{"formula": "γ-GaSe", "sg": "R3m, no. 160", "xc": "r2SCAN+rVV10", "energy of formation [eV per atom]": -0.68, "measured": "GaSe (phase not stated): formation enthalpy = -146.4 kJ/mol (298 K)"}
{"formula": "KCdP", "sg": "P63/mmc, no. 194", "xc": "HSE06", "calculated least direct gap [eV]": 1.03}
{"formula": "CsTlC4", "sg": "Immm, no. 71", "xc": "r2SCAN+rVV10", "energy of formation [eV per atom]": -0.05}
{"formula": "AuCdPb", "sg": "F-43m, no. 216", "xc": "r2SCAN", "net moment [μB per atom]": 0.00}
{"formula": "BaSrNH", "sg": "R-3m, no. 166", "xc": "r2SCAN+rVV10", "density [g/cm³]": 4.71, "energy above competing phases [meV/atom]": 19, "cohesive energy [eV/atom]": 3.58}
{"formula": "Li7Sr2Sn", "sg": "R3m, no. 160", "xc": "the learned potential PET-MAD, at its own relaxed structure and not DFT's", "volume in a learned potential, at its own relaxed structure [Å³ per atom]": 27.34, "formation energy in a learned potential, at its own relaxed structures [eV per atom]": -0.158, "energy above rivals in a learned potential, at its own relaxed structures [meV per atom]": 72}
{"formula": "BaBeS2", "sg": "C2/c", "xc": "r2SCAN", "net moment [μB per atom]": 0.00}
{"formula": "InBr", "sg": "Cmcm", "xc": "r2SCAN+rVV10", "net moment [μB per atom]": 0.00}
{"formula": "KPtSbO4", "sg": "Pnma, no. 62", "case": "temperature: 300", "xc": "Boltzmann equation in PET-MAD, on a structure that the potential relaxed and DFT didn't", "share of the lattice thermal conductivity that is tunnelling between modes at 300 K by the Boltzmann equation in a learned potential [%]": 6, "share of the heat-carrying phonons' scattering that is by four-phonon collisions at 300 K by the Boltzmann equation in a learned potential [%]": 12, "free path beyond which half of the heat is carried at 300 K by the Boltzmann equation in a learned potential [nm]": 12.8}
{"formula": "AcTe3S", "sg": "P21/m, no. 11", "xc": "r2SCAN+rVV10", "density [g/cm³]": 6.79, "cohesive energy [eV/atom]": 4.07, "states at Fermi level [per eV per atom]": 0.212}
{"formula": "Sr2PdTiO6", "sg": "P-62c, no. 190", "xc": "r2SCAN, of the electrons alone, at long wavelengths", "refractive index": 2.493, "birefringence": 0.196}
{"formula": "dolomite-type BaTi(BO3)2", "xc": "r2SCAN", "highest vibration at Γ, without the longitudinal shift [cm⁻¹]": 1233, "strongest Raman line between 120 and 400 cm⁻¹ [cm⁻¹]": 376, "scattering efficiency of the strongest Raman line between 120 and 400 cm⁻¹ [10⁻⁹ per cm and steradian]": 199.9, "scattering efficiency of all the Raman lines between 120 and 400 cm⁻¹, longitudinal ones aside [10⁻⁹ per cm and steradian]": 390.8, "share of the strongest Raman line between 120 and 400 cm⁻¹ in the spectrum's area [%]": 27}